Crystal & Symmetry & Method & Result \\
\hline
tetragonal ordered GeS$_{0.5}$Se$_{0.5}$ & No. 141 & r2SCAN meta-GGA & formation energy per atom -0.14 eV/atom \\
cubic IrNbTaHf & No. 216 & r2SCAN meta-GGA & lattice parameter a 6.511 Å; calculated density 15.51 g/cc; average nearest-neighbor distance 2.819 Å \\